DFT results

crystal & symmetry & case & method & result \\
\hline
BeMg₃SeTe₃ & No. 156 & - & DFT (PBEsol) & electron effective mass m* 0.20 m₀ \\
Hf₃PtSe₈ & No. 164 & under biaxial strain of +1.6% in the (0001) plane, other dimensions fixed & r2SCAN+D3(BJ) & mean distance to the closest neighbouring atom 2.641 Å; shortest Pt–neighbor distance in the first coordination shell 2.530 Å; longest Pt–X distance (X = first-shell neighbor) 2.530 Å \\